First-principles data

r²SCAN+rVV10 run on Li2NdAgOTeS (space group Pmmn, orthorhombic) finished: heat of formation = -1.8 eV per atom
r²SCAN+rVV10 run on Hf2ZrGe3Sb2Te (space group P4/nmm, tetragonal) finished: mean atomic volume = 21 A^3/atom
DFT (r2SCAN) run on Ni3PtGa3Al (space group R3, rhombohedral) finished: magnetic moment = 0.0 Bohr magnetons per atom
DFT (r2SCAN) run on Fe2NiSi3 (space group P2_12_12_1, orthorhombic) finished: theoretical E_g = 0.0 eV
DFT (r2SCAN) run on CsTh2Te3(0001) surface (space group P-3m1, trigonal) finished: surface energy = 0.3 J/m2
PET-MAD, by classical dynamics run on Os2B3 (space group P63/mmc), temperature: 1600 finished: mean linear thermal expansion coefficient from 300 to 1600 K by molecular dynamics with a universal interatomic potential = 6.8 ×10⁻⁶ K⁻¹
r²SCAN+rVV10 run on BaSr4O5 (space group C2/m) finished: density ρ = 5.31 g/cm³, energy relative to the most stable decomposition products = 17 meV/atom, cohesive energy = 5.41 eV per atom
DFT (r2SCAN) run on RaSc2Os (space group P4/nmm, tetragonal) finished: mean atomic volume = 34 A^3/atom
r²SCAN+rVV10 run on InGaTe2(0001) surface (space group R3m, rhombohedral) finished: surface energy = 0.2 J/m2
DFT (r2SCAN) run on RbTl3Cr2V2Cl10F2(210) surface (space group P1, triclinic) finished: surface energy = 0.1 J/m2
DFT (r2SCAN) run on Y4GaTe3 (space group P2/c), (10-1) surface finished: r2SCAN E_ads(NH3, molecular) = -1.09 eV
r²SCAN+rVV10 run on Y5Ge4Se14 (space group C2/m, monoclinic) finished: magnetic moment = 0.0 Bohr magnetons per atom
DFT (r2SCAN) run on Ca3SnO (space group P63/mmc) finished: shear modulus = 47 GPa, Young's modulus of elasticity = 110 GPa
DFT (r2SCAN) run on Na5NdO4 (space group Immm, orthorhombic) finished: mean atomic volume = 15 A^3/atom
hybrid DFT (HSE06) run on Ba16TiOsW6O40 (space group P1, triclinic) finished: mean atomic volume = 15 A^3/atom
r²SCAN+rVV10 run on Cs2Ag2TiTe4 (space group P42/mcm) finished: theoretical E_g = 1.1 eV